crystal & case & functional & result \\
\hline
gas-phase oxidative addition Ru(cymene) + CH3OH → RuH(cymene)(CH3O) & cymene: p-cymene & ωB97X-D3(BJ) & internuclear distance R(O-H) of the ruptured bond in the reaction product 2.52 angstrom; Mayer's bond order for the ruptured oxygen-hydrogen bond in the reaction product 0.00; length of the new ruthenium–oxygen bond in the reaction product 1.91 angstrom; Mayer bond order of the new Ru-O bond in the product 0.78; length of the new ruthenium–hydrogen bond in the reaction product 1.61 angstrom; Mayer bond order of the new Ru-H bond in the product 0.94 \\
transition state of the gas-phase oxidative addition Rh(hfac)(CO) + H2O → RhH(hfac)(OH)(CO) & singlet path; hfac: hexafluoroacetylacetonate & ωB97X-D3(BJ) & distance between the O and H atoms of the bond being broken 1.56 angstrom; MBO of the breaking O–H bond 0.27; d(Rh–O) of the forming bond 1.99 angstrom; Mayer bond order between the bond-forming Rh and O atoms 0.76; d(Rh–H) of the forming bond 1.53 angstrom; Mayer bond order between the bond-forming Rh and H atoms 0.75 \\
the transition state of the gas-phase oxidative addition Cu(acac) + H2O → CuH(acac)(OH) & singlet path; acac: acetylacetonate & ωB97X-D3(BJ) & distance between the O and H atoms of the bond being broken 1.69 angstrom; MBO of the breaking O–H bond 0.21; d(Cu–O) of the forming bond 1.80 angstrom; Mayer bond order between the bond-forming Cu and O atoms 0.89; d(Cu–H) of the forming bond 1.42 angstrom; Mayer bond order between the bond-forming Cu and H atoms 0.70 \\
transition state of the gas-phase oxidative addition Ir(EtCp)(CO) + CH3OH → IrH(CH3O)(EtCp)(CO) & singlet reaction channel & ωB97X-D3(BJ) & distance between the O and H atoms of the bond being broken 1.30 angstrom; MBO of the breaking O–H bond 0.38; d(Ir–O) of the forming bond 2.12 angstrom; Mayer bond order between the bond-forming Ir and O atoms 0.41; d(Ir–H) of the forming bond 1.67 angstrom; Mayer bond order between the bond-forming Ir and H atoms 0.57 \\